alpha-Al<sub>2</sub>O<sub>3</sub>, Fe at the Al position, q = +1, S = 1, approximate C1 symmetry / DD-PBE0 on HSE06 geometries / N↑ − N↓ summed over all Al atoms: 0.01 electrons / N↑ − N↓ summed over all Fe atoms: 2.08 electrons / N↑ − N↓ summed over all O atoms: -0.09 electrons
α-quartz SiO2 in P3221, Al on Si's site, charge +1, spin 1, about C2 symmetry / PBEsol on HSE06 geometries (remark: HSE06, which gave the structure, may spread the hole too far) / N↑ − N↓ summed over all Al atoms: -0.01 electrons / N↑ − N↓ summed over all O atoms: 2.04 electrons / N↑ − N↓ summed over all Si atoms: -0.03 electrons
wurtzite AlN in P6<sub>3</sub>mc, vacancy-H pair (Va<sub>Al</sub>–H<sub>i</sub>), q = -1, S = 1/2, approximate Cs symmetry / HSE06 / N↑ − N↓ summed over all Al atoms: 0.00 electrons / N↑ − N↓ summed over all H atoms: 0.01 electrons / N↑ − N↓ summed over all N atoms: 0.99 electrons